Simulation summary

| Compound | Case | Functional | Remark | Result |
|---|---|---|---|---|
| hydroxylated monoclinic HfO2(-111), with 2.3 terminal OH and 2.3 bridging OH per nm² | band of the bend of OH bonded to two Hf (the lower in wavenumber of 2 such; 2 modes per cell) at the reacting site before the step O-H* + MoF6 → O-MoF5* + HF, 1.3 nm² cell | PBEsol | not checked against measurements; other bonds also changed, which the equation doesn't show | infrared intensity (per cell, field normal to the surface) 43 km/mol |
| amorphous mixed oxide of indium, gallium and zinc in the atomic proportions 1:1:4 | O atom (bonded to 2 In and 2 Zn; 2.88 Å from the defect) at an O vacancy holding one H (charge +1; as H on metal; the missing O was bonded to 2 In and 2 Zn; nearest metals In at 1.9 Å, Zn at 2.0 Å, Zn at 2.2 Å, In at 3.0 Å and Ga at 3.0 Å) | HSE06 on r²SCAN geometries | such values missed their lab check; a learned potential made the glass | quadrupole coupling C_Q of ¹⁷O 2.06 MHz |
| β-Si$_{3}$N$_{4}$(0001) with 6.0 × 10¹⁴ F/cm² and 6.0 × 10¹⁴ NH/cm² | etch step (*N)SiF3 + HF(g) + NH3(g) → *NH + NH3(g) + SiF4(g) (HF breaking the last Si-N back bond, with NH3 as the proton's relay; once the site has reacted with 2 HF), cell area 1.50 nm² | r²SCAN+rVV10 | not checked against measurements | co-adsorption energy of both molecules before reaction (negative if bound) -1.36 eV; reaction energy (from the separated reactants to the separated products) -0.77 eV; reaction energy (from the separated reactants to the adsorbed products, before desorption) -1.58 eV; desorption energy of both gaseous products 0.81 eV |
| model 4 of a 4H-SiC slab with SiO$_{2}$-covered polar surfaces | C atom (bonded to 1 P at 1.80 Å and 3 Si at 1.90 to 1.94 Å; bonded to the added P; 1.3 Å into the 4H-SiC from the interface at the Si face (0001) of 4H-SiC) at a C dangling bond (backed by three C, a C on a Si site of the top layer) with P in place of the C (charge +1; spin moment 1 μB; 0.8 Å into the 4H-SiC from the interface at the Si face (0001) of 4H-SiC) in a stack | HSE06 ΔSCF | atoms' shifts narrowly missed their lab check; one small model of the interface; the mean of any spin-split line | core-level C 1s binding-energy shift (relative to the mean line inside the 4H-SiC without the defect) 1.36 eV |
| the reaction Rh(C2H4)2(Cp)* → Rh(cyclo[CCHCHCHCH])(C2H4)2* + H* on Rh(211) | - | rev-vdW-DF2 | this method missed its lab check; an adsorbate's ring lies on the surface, and has nearly left its metal; the barrier may be far too high, as the path may not begin at the reactant's lowest pose; only an estimate, as no saddle converged | activation barrier from the adsorbed reactant 0.45 eV |
| activated complex through which Cl2 oxidatively adds to RhCl3 in the gas phase to yield RhCl5 | triplet pathway | ωB97X-D3(BJ) | - | magnitude of the imaginary frequency 590 cm-1; total Hirshfeld charge on the first reactant's atoms -0.20 e; net spin population on the first reactant's atoms 1.49 |
| amorphous In-Zn oxide (In:Zn = 1:3) | O atom (bonded to 1 In and 3 Zn; 3.26 Å from the defect) at an O vacancy holding one H (charge +1; as H on metal; the missing O was bonded to 4 Zn; nearest metals Zn at 1.9 Å, Zn at 2.0 Å, Zn at 2.0 Å, Zn at 3.0 Å and Zn at 3.5 Å) | r2SCAN | such values missed their lab check; a learned potential made the glass | quadrupole coupling C_Q of ¹⁷O 2.98 MHz; field-gradient asymmetry η 0.46 |
| layered hexagonal phase of GaN containing beryllium at 16.7% and zirconium at 16.7% of the cation sites, constrained to stay flat | zero stress, one Ga$_{32}$Be$_{8}$Zr$_{8}$N$_{48}$ special quasirandom structure (SQS) | r2SCAN | not checked against measurements | lattice constant a 3.298 Å; lattice constant c 4.819 Å |
| cubic GaAs | sulfur–oxygen complex (S$_{As}$–O$_{As}$), charge +1, spin 1/2, about Cs symmetry, nucleus: Ga with 2 As at 2.48 Å and 1 S at 2.50 Å, with the most spin | PBEsol on HSE06 geometries | this charge is never the stable one | net spin on the atom (in its Voronoi cell) 0.350 electrons |
| bare α-Al2O3(1-102) | ordered monolayer of the sulfonic acid C6H6O3S (R-SO3H → RSO3* + H*, R = phenyl, H* on a surface anion) | BEEF-vdW on rev-vdW-DF2 geometries | not checked against measurements; a small difference, which magnifies errors | reaction energy per added molecule (on going from 2.74 to 4.11 per nm², negative if favourable) -2.9 eV |
| a shorted capacitor of wurtzite Al0.67Sc0.33N (0001) between Mo(110) electrodes | 8 cation planes thick, ordered alloy with zigzag chains of the rarer cation, bcc Mo strained to fit the film, abrupt single-domain model, with Ru in place of the metal of the electrode's first plane at its top interface, polarized away from the top interface, planes counted from the interface that the polarization points away from | r²SCAN+rVV10 | not checked against measurements; an electrode reconstructed | density of states at the Fermi level in cation plane 7 0.011 per eV per cation; density of states at the Fermi level in cation plane 8 0.050 per eV per cation |
| low quartz (SiO$_{2}$) | tin–gallium complex (Sn$_{Si}$–Ga$_{Si}$), most stable geometry for each charge state | DD-r²SCAN | the supercell may bias an open shell's anisotropy; not checked against measurements | slope of the formation energy with tensile biaxial strain in the (001) plane (charge 0) -89 meV/%; slope of the formation energy with tensile strain under uniaxial stress along [100] (charge 0, minimum over orientations) -63 meV/%; slope of the formation energy with tensile strain under uniaxial stress along [100] (charge 0, maximum over orientations) -19 meV/% |